formula & space group & functional & magnetic moment per atom [μB per atom] \\
\hline
Cd3Se2S & Cc & r²SCAN+rVV10 & 0.0 \\